Calculated properties

With rev-vdW-DF2, we obtain for the reaction Ru(CH2CHCHCH2)(PhEt)* → Ru(CH2CHCHCH)(PhEt)* + H* on Ru(10-15) precovered with 11.8 H per nm² (1.69 nm² cell, PhEt: ethylbenzene) (remark: this method missed its lab check on clean surfaces' barriers; the barrier may be too low, as DFT didn't follow the whole path) an energy of the transition state relative to the gas-phase reactant of -2.40 eV.
Calculations on the reaction MoCp(CO)2(NO)* → MoCp(CO)(NO)* + CO* on Mo(110) precovered with 9.1 CO per nm² (1.75 nm² cell) with rev-vdW-DF2 (remark: this method missed its lab check on clean surfaces' barriers; the barrier may be too high, as the path starts above the reactants' lowest state; any barrier to entering the layer is left out) yield an energy of the transition state relative to the gas-phase reactant of -3.55 eV.
Calculations on the reaction Ir(C2H4)2(acac)* → Ir(C2H4)(acac)* + C2H4* on Ir(111) precovered with 5.0 C2H5 per nm² (1.61 nm² cell, acac: acetylacetonate) with r²SCAN+rVV10//rev-vdW-DF2 (remark: the same calculation in rev-vdW-DF2 missed its lab check on clean surfaces' barriers; any barrier to entering the layer is left out; DFT didn't follow the whole path) yield an energy of the transition state relative to the gas-phase reactant of 0.89 eV.